Relaxed structures from a DFT study of the reaction N2H4(g) → N2H3* + H* (dissociative adsorption; N2H3 goes to the Ga atom and H to the N atom) at two top atoms that face each other across a trough (bare Ga and bare N) on clean GaN(10-10)

They can include metastable forms and reference structures, such as a clean host or a free molecule. Learned potentials proposed many of the starting structures, and made any amorphous part.

A slab (Ga48H20N50), relaxed in r2SCAN+rVV10 with the first 48 atoms held:
118
Lattice="12.7076 0 0 0 10.3482 0 0 0 22.5" pbc="T T F"
H 0 4.658 6
H 3.177 4.658 6
H 6.354 4.658 6
H 9.531 4.658 6
H 0 9.832 6
H 3.177 9.832 6
H 6.354 9.832 6
H 9.531 9.832 6
H 0 2.281 6.529
H 3.177 2.281 6.529
H 6.354 2.281 6.529
H 9.531 2.281 6.529
H 0 7.455 6.529
H 3.177 7.455 6.529
H 6.354 7.455 6.529
H 9.531 7.455 6.529
Ga 0 0 7.483
Ga 3.177 0 7.483
Ga 6.354 0 7.483
Ga 9.531 0 7.483
N 0 1.949 7.483
N 3.177 1.949 7.483
N 6.354 1.949 7.483
N 9.531 1.949 7.483
Ga 0 5.174 7.483
Ga 3.177 5.174 7.483
Ga 6.354 5.174 7.483
Ga 9.531 5.174 7.483
N 0 7.123 7.483
N 3.177 7.123 7.483
N 6.354 7.123 7.483
N 9.531 7.123 7.483
Ga 1.589 2.587 8.4
Ga 4.765 2.587 8.4
Ga 7.942 2.587 8.4
Ga 11.119 2.587 8.4
N 1.589 4.536 8.4
N 4.765 4.536 8.4
N 7.942 4.536 8.4
N 11.119 4.536 8.4
Ga 1.589 7.761 8.4
Ga 4.765 7.761 8.4
Ga 7.942 7.761 8.4
Ga 11.119 7.761 8.4
N 1.589 9.71 8.4
N 4.765 9.71 8.4
N 7.942 9.71 8.4
N 11.119 9.71 8.4
N 1.583 1.925 10.207
N 4.771 1.925 10.207
N 7.933 1.928 10.232
N 11.129 1.928 10.232
Ga 1.586 5.129 10.245
Ga 4.768 5.129 10.245
N 1.582 7.095 10.216
N 4.772 7.095 10.216
N 7.941 7.097 10.223
N 11.12 7.097 10.223
Ga 1.581 10.318 10.232
Ga 4.773 10.318 10.232
Ga 7.939 5.126 10.25
Ga 11.123 5.127 10.25
Ga 7.941 10.313 10.25
Ga 11.121 10.313 10.25
Ga 0.022 2.584 11.14
Ga 3.177 2.602 11.091
Ga 6.332 2.585 11.14
Ga 9.531 2.584 11.11
Ga 3.177 7.735 11.09
Ga 0.001 7.758 11.108
Ga 6.353 7.758 11.108
Ga 9.531 7.761 11.105
N 3.177 9.669 11.123
N 0.003 4.522 11.171
N 3.177 4.539 11.154
N 6.351 4.522 11.171
N 9.531 4.521 11.166
N 0.008 9.697 11.178
N 6.346 9.697 11.178
N 9.531 9.698 11.173
N 3.177 1.906 12.871
N 0.029 1.913 13.039
N 6.325 1.913 13.039
N 9.531 1.908 13.008
N 0.012 7.082 13.004
N 3.177 7.087 12.991
N 6.342 7.082 13.004
N 9.531 7.08 12.998
Ga 3.177 10.32 12.962
Ga 0.032 5.114 13.098
Ga 3.177 5.115 13.088
Ga 6.322 5.114 13.099
Ga 9.531 5.129 13.088
Ga 0.001 10.321 13.091
Ga 6.353 10.321 13.091
Ga 9.531 10.31 13.099
Ga 7.93 2.729 13.635
Ga 11.132 2.729 13.634
Ga 1.596 7.909 13.63
Ga 4.758 7.909 13.63
Ga 7.939 7.896 13.629
Ga 11.123 7.896 13.629
Ga 1.66 2.672 13.782
Ga 4.694 2.672 13.782
N 1.603 4.507 13.917
N 4.751 4.507 13.917
N 7.936 4.522 13.893
N 11.125 4.522 13.893
N 1.62 9.715 13.922
N 4.734 9.715 13.922
N 7.936 9.687 13.907
N 11.126 9.687 13.907
H 2.114 0.64 15.273
H 4.24 0.64 15.273
N 2.44 1.61 15.512
N 3.913 1.61 15.512
H 2.112 1.868 16.437
H 4.242 1.867 16.437

A slab (Ga48H20N50), relaxed in r2SCAN+rVV10 with the first 48 atoms held:
118
Lattice="12.7076 0 0 0 10.3482 0 0 0 22.5" pbc="T T F"
H 0 4.658 6
H 3.177 4.658 6
H 6.354 4.658 6
H 9.531 4.658 6
H 0 9.832 6
H 3.177 9.832 6
H 6.354 9.832 6
H 9.531 9.832 6
H 0 2.281 6.529
H 3.177 2.281 6.529
H 6.354 2.281 6.529
H 9.531 2.281 6.529
H 0 7.455 6.529
H 3.177 7.455 6.529
H 6.354 7.455 6.529
H 9.531 7.455 6.529
Ga 0 0 7.483
Ga 3.177 0 7.483
Ga 6.354 0 7.483
Ga 9.531 0 7.483
N 0 1.949 7.483
N 3.177 1.949 7.483
N 6.354 1.949 7.483
N 9.531 1.949 7.483
Ga 0 5.174 7.483
Ga 3.177 5.174 7.483
Ga 6.354 5.174 7.483
Ga 9.531 5.174 7.483
N 0 7.123 7.483
N 3.177 7.123 7.483
N 6.354 7.123 7.483
N 9.531 7.123 7.483
Ga 1.589 2.587 8.4
Ga 4.765 2.587 8.4
Ga 7.942 2.587 8.4
Ga 11.119 2.587 8.4
N 1.589 4.536 8.4
N 4.765 4.536 8.4
N 7.942 4.536 8.4
N 11.119 4.536 8.4
Ga 1.589 7.761 8.4
Ga 4.765 7.761 8.4
Ga 7.942 7.761 8.4
Ga 11.119 7.761 8.4
N 1.589 9.71 8.4
N 4.765 9.71 8.4
N 7.942 9.71 8.4
N 11.119 9.71 8.4
N 1.59 1.923 10.216
N 4.757 1.927 10.224
N 7.942 1.923 10.219
N 11.124 1.927 10.219
Ga 1.589 5.129 10.246
Ga 4.762 5.128 10.248
Ga 7.942 5.132 10.247
Ga 11.121 5.13 10.246
N 1.589 7.096 10.219
N 4.766 7.096 10.221
N 7.943 7.099 10.223
N 11.117 7.096 10.22
Ga 1.59 10.313 10.238
Ga 4.766 10.313 10.244
Ga 7.943 10.307 10.248
Ga 11.118 10.314 10.241
Ga 0.016 2.591 11.121
Ga 3.161 2.587 11.134
Ga 6.35 2.585 11.103
Ga 9.533 2.587 11.101
Ga 0 7.75 11.102
Ga 3.177 7.753 11.105
Ga 6.353 7.761 11.106
Ga 9.532 7.761 11.107
N 0.001 4.528 11.163
N 3.174 4.524 11.166
N 6.354 4.522 11.164
N 9.531 4.523 11.166
N 0.002 9.687 11.153
N 3.173 9.691 11.161
N 6.353 9.697 11.167
N 9.536 9.697 11.17
N 0.006 1.911 12.969
N 3.166 1.91 13.002
N 6.357 1.905 12.995
N 9.526 1.905 12.993
N 0 7.082 12.998
N 3.173 7.077 12.998
N 6.353 7.08 12.998
N 9.538 7.084 13.002
Ga 12.702 10.319 13.036
Ga 0.022 5.118 13.09
Ga 3.15 5.114 13.095
Ga 6.349 5.131 13.087
Ga 9.538 5.133 13.091
Ga 3.187 10.317 13.059
Ga 6.354 10.308 13.092
Ga 9.533 10.31 13.092
Ga 4.759 2.724 13.618
Ga 7.941 2.732 13.629
Ga 11.129 2.72 13.603
Ga 1.588 7.896 13.633
Ga 4.762 7.898 13.632
Ga 7.943 7.899 13.634
Ga 11.124 7.911 13.636
Ga 1.577 2.667 13.847
N 1.583 4.511 13.922
N 4.76 4.514 13.889
N 7.943 4.522 13.893
N 11.126 4.51 13.894
N 1.585 9.699 13.906
N 4.759 9.69 13.898
N 7.945 9.689 13.898
N 11.134 9.708 13.914
H 1.578 0.621 15.245
N 1.426 1.603 15.59
H 12.261 0.927 15.817
H 12.441 2.537 16.145
N 0.147 1.616 16.281
H 2.135 1.806 16.289
